{"compound": "barium palladium zinc antimonide (BaPdZnSb2)", "space_group": "Cmme, no. 67", "system": "Pb_Sb defect (4-fold site), 1 in every 12 substituted", "method": "r2SCAN+rVV10", "density of states within about 0.4 eV of the Fermi energy [states/eV per atom]": 0.271}
{"compound": "lead cadmium zinc selenide (PbCd2ZnSe4)", "space_group": "Cm, no. 8", "system": "(010) face, film thickness 6.4 Å", "method": "DFT-HSE06", "electron affinity [eV]": 3.35}
{"compound": "YbAuSb", "space_group": "P63mc", "system": "(10-10) surface, 12.1 Å film", "method": "r2SCAN+D4+SOC", "remark": "doubtful: the average over energy may be far from the value at the Fermi level itself, and can even change the other way", "density of states within about 0.2 eV of the Fermi energy [states/eV per atom]": 4.031}
{"compound": "Sc2TiB6", "space_group": "P6/mmm", "method": "DFT-HSE06", "calculated band gap [eV]": 0.00}
{"compound": "tetragonal silver indium selenide", "system": "Re_Ag defect, 1 in every 10 substituted", "method": "r2SCAN+D3(BJ)", "remark": "doubtful: the moment doesn't fit the electron count, so bands are partly filled on this k-mesh", "total spin moment m_s of the cell [μ_B]": 1.75, "highest spin magnetic moment among all atomic sites [μ_B]": 0.840}
{"compound": "intermetallic SrMg2PtGa", "space_group": "I4mm, no. 107", "method": "MVS", "density of states within about 0.2 eV of the Fermi energy [states/eV per atom]": 0.518}
{"compound": "intermetallic Ir5In3", "space_group": "Cmmm, no. 65", "method": "PET-OMAD-S (machine-learned potential)", "K_0 [GPa]": 220}
{"compound": "strontium platinum hydride (Sr2PtH6)", "space_group": "Cmce, no. 64", "system": "(110) face, film thickness 10.2 Å", "method": "vdW-DF-cx", "remark": "doubtful: it includes the strain energy of another functional's geometry", "surface energy per unit area [J m-2]": 0.81}
{"compound": "intermetallic Ba2GaSn6", "space_group": "Fm-3m, no. 225", "method": "DFT-PBEsol", "longitudinal sound velocity v_l (polycrystalline) [km/s]": 2.730, "transverse wave speed c_T in a polycrystalline solid [km/s]": 1.172, "Θ_D (elastic) [K]": 127.8}
{"compound": "intermetallic CaCu2Zn2", "space_group": "I4/mmm, no. 139", "system": "(100) face, film thickness 6.2 Å", "method": "DFT-PBEsol", "density of states within about 0.2 eV of the Fermi energy [states/eV per atom]": 0.394}
{"compound": "YTaIr2Sb2", "space_group": "Pmn21", "system": "(100) surface, 11.2 Å film", "method": "DFT-PBEsol", "work function φ [eV]": 4.02}
{"compound": "Pd3NiSe6", "space_group": "R3", "method": "DFT-r2SCAN", "unit-cell parameter a [angstrom]": 6.400, "unit-cell edge length c [angstrom]": 16.59}
{"compound": "D019 Fe3Sn", "system": "Mg_Sn defect, 1 in every 6 substituted", "method": "r2SCAN+rVV10", "remark": "doubtful", "total spin moment m_s of the cell [μ_B]": 47.14}
{"compound": "Mg2STe", "space_group": "I-42d, no. 122", "method": "DFT-HSE06", "V/N [Å3/atom]": 27.7}
{"compound": "lithium uranium oxide (Li4UO5)", "space_group": "I4/m, no. 87", "system": "P_O defect (next to 5 Li and 1 U), 1 in every 20 substituted", "method": "DFT-PBEsol", "unit-cell parameter a [angstrom]": 6.860, "unit-cell edge length c [angstrom]": 4.405, "average bond length at the dopant site (6 nearest neighbors) [angstrom]": 2.441, "change in average atomic volume [%]": 5.214}
{"compound": "SnSi2GeSe8", "space_group": "C2", "method": "DFT-r2SCAN", "ΔH_f [eV atom⁻¹]": -0.44}
{"compound": "Fe5Sb4", "space_group": "I4/m", "system": "neutral Fe interstitial, 27-atom cell, Fe-rich", "method": "DFT-r2SCAN", "energy of formation [eV]": 0.46}
{"compound": "lanthanum copper silicide (LaCu6Si2)", "space_group": "P4/mmm, no. 123", "method": "PET-OMAD-S (machine-learned potential)", "c44 [GPa]": 73.54, "ν_H": 0.311}
{"compound": "zirconium titanium niobium nitride (ZrTi4NbN6)", "space_group": "P2/m, no. 10", "method": "rSCAN", "density of states within about 0.4 eV of the Fermi energy [states/eV per atom]": 0.447}
{"compound": "intermetallic Hf4Ag3AuCu16", "space_group": "P-43m, no. 215", "method": "MACE-MPA-0 (machine-learned potential)", "transverse wave speed c_T in a polycrystalline solid [km/s]": 2.361, "Θ_D (elastic) [K]": 325.2}
{"compound": "Mg4Sc5Ni", "space_group": "P4/mmm", "method": "r2SCAN+rVV10", "density of states within about 0.2 eV of the Fermi energy [states/eV per atom]": 0.839, "highest spin magnetic moment among all atomic sites [μ_B]": 0.000}
{"compound": "CaNbO3", "space_group": "R3c", "method": "DFT-r2SCAN", "calculated band gap [eV]": 0.00}
{"compound": "In7GaP6Sb2", "space_group": "Cm, no. 8", "method": "DFT (LDA)", "calculated HOMO-LUMO gap [eV]": 0.062}
{"compound": "Ca2Mg2CuP3", "space_group": "P63/mmc", "system": "neutral Mg-on-Cu antisite, 48-atom cell", "method": "PBEsol+D3", "remark": "doubtful", "calculated max. energy gap near E_F [eV]": 0.341}